Simulation summary

trigonal BaBr6LaNa in P3 by DFT (PBEsol) (remark: without LO-TO splitting) => highest zone-center phonon 142 cm-1